Calculated properties

* uncovered (110) face of tungsten, surface W atom (bonded to H and 10 W, and to Ta of the adsorbate; 0.1 Å above the adsorbate-free surface's top heavy atom) beside intact adsorbed Ta(NMe2)5, θ = 0.88 nm⁻²: r2SCAN ΔSCF on r2SCAN+rVV10 geometries (remark: its lab check passed, but had no case like this; partly dissociated, with a bond stretched by over 18%; at best metastable, as a reacted form is lower) EB(W 4f7/2) (EF = 0, calibrated to one experimental line) 31.19 eV, ΔBE(W 4f7/2) vs. the substrate peak -0.20 eV, W 4f7/2 CLS in the initial-state approximation, relative to the substrate peak -0.05 eV, W 4f7/2 XPS shift due to final-state effects, measured from the substrate's own peak -0.15 eV